Computed values

We ran r2SCAN+rVV10 on a loss peak (mostly the antisymmetric Si-O stretch of O bonded to two Si) in the infrared difference spectrum (after less before, reacting groups only, field normal to the surface, 20 cm-1 line width) of the step O-SiMe3* + HfCl4 → O-HfCl3* + SiMe3Cl (earlier: SiMe3(NMe2) binds at O-H and loses NMe2 as HNMe2) on α-cristobalite SiO2(101) with a single-silanol density of 4.9 nm⁻² (lateral cell size 1.6 nm²) (remark: not checked against measurements; the product may have lower forms) and found that its IIR lost per cell (one line of equal height) is 350 km/mol.